* amorphous InGaZnO4, O atom (bonded to 1 In, 1 Ga and 2 Zn; 3.70 Å from the defect) at interstitial H (charge -1; as H on metal; nearest metals Zn at 1.7 Å, In at 1.9 Å, Zn at 2.4 Å, In at 3.1 Å and Ga at 3.5 Å): r2SCAN meta-GGA (remark: not checked against measurements; a learned potential made the glass; usually not the lowest form at this charge; without the cell's charged background, about 0.2 eV higher per unit of positive charge; with the core hole its sign may differ) O 1s binding energy shift without final-state effects, relative to the O average in the defect-free film 0.21 eV, defect-induced initial-state shift in the O 1s binding energy of the same atom -0.16 eV